We ran PBE0-D3(BJ)/SMD//B3LYP-D4 on the aqueous cleavage of the Si-Si bond of SiH(OH)-SiH2 in the ring SiH(OH)(SiH2)4 (a cluster model of amorphous silicon) by water (3 further explicit waters, in pure water, direct path with no adduct) (remark: this method missed its lab check; the change with temperature is unreliable) and found that its log10 k (Eyring, per bond, k in s⁻¹, 80 °C, pure water) is -1.1 and its log10 k (Eyring, per bond, k in s⁻¹, 160 °C, pure water) is -0.2. We ran PBE0-D3(BJ)/SMD//B3LYP-D4 on aq. ClO⁻ oxidation of Si(SiH₃)₂(OH)-SiH₃ (Si-Si bond, Si cluster model) (3 further explicit waters, etchant at 1 mol/L, multistep oxidation) (remark: this method missed its lab check; the change with temperature is unreliable) and found that its common logarithm of the transition-state theory (TST) rate per bond per second in 1 molar etchant at 80 °C is 5.1. When Ge–O bond cleavage in GeCl(OH)₂-OGeH₃ (a cluster model of GeO₂) by HF₂⁻ in aqueous solution (3 further explicit waters, etchant at 1 mol/L, associative path) is calculated with ωB97M-V/C-PCM//B3LYP-D4 (remark: this method missed its lab check; the change with temperature is unreliable), the common logarithm of the transition-state theory (TST) rate per bond per second in 1 molar etchant at 80 °C is 6.6. We ran r2SCAN-D4/SMD//B3LYP-D4 on the aqueous cleavage of the Si-H bond of Si(OSiH3)3-H (a cluster model of silicon's native oxide) by HF (3 further explicit waters, etchant at 1 mol/L, associative path) (remark: this method missed its lab check; the change with temperature is unreliable) and found that its common logarithm of the transition-state theory (TST) rate per bond per second in 1 molar etchant at 80 °C is 1.8. We ran PBE0-D3(BJ)/SMD//B3LYP-D4 on the aqueous cleavage of the Si-N bond of Si(SiH3)(NH2)2-NHSiH3 (a cluster model of silicon-rich nitride) by HF (3 further explicit waters, etchant at 1 mol/L, associative path) (remark: this method missed its lab check; the change with temperature is unreliable; probably overstates the barrier, as another protonated group would leave first; ωB97M-V's Si-N barriers are far below those from measured etch rates) and found that its common logarithm of the transition-state theory (TST) rate per bond per second in 1 molar etchant at 80 °C is 2.0. We ran r2SCAN-D4/SMD//B3LYP-D4 on the aqueous oxidation of the Si-Si bond of Si(OSiH3)(SiH3)2-SiH3 (a cluster model of silicon under its native oxide) by HO2⁻ (3 further explicit waters, etchant at 1 mol/L, multistep oxidation) (remark: this method missed its lab check; the change with temperature is unreliable; rough, as its top isn't a saddle) and found that its common logarithm of the transition-state theory (TST) rate per bond per second in 1 molar etchant at 80 °C is 8.2. When wet-chemical oxidation of the Si-H bond in Si(OH)₃-H with an aqueous H₂O₂ solution (3 further explicit waters, etchant at 1 mol/L, multistep oxidation) is calculated with ωB97M-V/C-PCM//B3LYP-D4 (remark: this method missed its lab check; the change with temperature is unreliable), the common logarithm of the transition-state theory (TST) rate per bond per second in 1 molar etchant at 80 °C is -8.1. We ran PBE0-D3(BJ)/SMD//B3LYP-D4 on In–As bond cleavage in InCl₂(H₂O)-AsH₂ (a cluster model of InAs) by H₃PO₄ in aqueous solution (3 further explicit waters, etchant at 1 mol/L, a path on which the metal first binds the new group) (remark: this method missed its lab check; the change with temperature is unreliable; the metal has fewer neighbors than in many solids, so may react far more easily than its film; the metal may hold too few waters; ωB97M-V's barriers on metals are below measured ones) and found that its common logarithm of the transition-state theory (TST) rate per bond per second in 1 molar etchant at 80 °C is 4.1 and its common logarithm of the transition-state theory (TST) rate per bond per second in 1 molar etchant at 160 °C is 3.7.